Computed values

gaseous LaBr (name: lanthanum monobromide) was studied in r2SCAN-D4//ωB97X-D3(BJ) (remark: not checked against measurements), where its negative-ion vertical detachment energy equals 0.96 eV.

gaseous IrO2F2 (name: difluorodioxoiridium) was studied in ωB97M-V//ωB97X-D3(BJ) (remark: not checked against measurements; the double hybrid and the other functionals disagree; spin-contaminated), where its negative-ion vertical detachment energy equals 5.31 eV.

gaseous HN3 (name: hydrazoic acid) was studied in B2GP-PLYP-D3(BJ)//ωB97X-D3(BJ) (remark: not checked against measurements; the ion is at best metastable), where its negative-ion vertical detachment energy equals 1.10 eV.

Within r2SCAN-D4//ωB97X-D3(BJ), gaseous RuH2F (name: fluorodihydridoruthenium) (remark: not checked against measurements) is found to have a negative-ion vertical detachment energy of 1.94 eV.

gaseous BCl2(OEt) (name: dichloro(ethoxy)borane) was studied in PBE0-D3(BJ)//ωB97X-D3(BJ) (remark: not checked against measurements; the ion is at best metastable), where its negative-ion vertical detachment energy equals 1.64 eV.

gaseous Ni(NH3) (name: amminenickel) was studied in PBE0-D3(BJ)//ωB97X-D3(BJ) (remark: not checked against measurements; an electronic state is unsure), where its VDE (fragmented anion, loosely held together) equals 1.23 eV.

gaseous Mn(MeCp)(CO)2 (name: dicarbonyl(methylcyclopentadienyl)manganese) was studied in B2GP-PLYP-D3(BJ)//ωB97X-D3(BJ) (remark: not checked against measurements; spin-contaminated; an electronic state is unsure), where its negative-ion vertical detachment energy equals 1.59 eV.

Within ωB97M-V//ωB97X-D3(BJ), gaseous Au(PF3) (name: (trifluorophosphine)gold) (remark: not checked against measurements; unsure, as CCSD(T) disagrees) is found to have a negative-ion vertical detachment energy of 2.47 eV.

gaseous Ru(Me-amd) (name: (N,N'-dimethylacetamidinato)ruthenium) was studied in B2GP-PLYP-D3(BJ)//ωB97X-D3(BJ) (remark: not checked against measurements), where its negative-ion vertical detachment energy equals 0.56 eV.

gaseous HfCp2F2 (name: bis(cyclopentadienyl)difluorohafnium) was studied in B2GP-PLYP-D3(BJ)//ωB97X-D3(BJ) (remark: not checked against measurements; more diffuse functions might bind the anion more; the ion is at best metastable), where its negative-ion vertical detachment energy equals 0.15 eV.

Within B2GP-PLYP-D3(BJ)//ωB97X-D3(BJ), gaseous benzotriazole (remark: not checked against measurements; more diffuse functions might bind the anion more; the ion is at best metastable) is found to have a negative-ion vertical detachment energy of -0.14 eV.

gaseous BCl2(NHMe) (name: dichloro(methylamino)borane) was studied in CCSD(T)//ωB97X-D3(BJ) (remark: not checked against measurements; the ion is at best metastable), where its negative-ion vertical detachment energy equals 0.66 eV.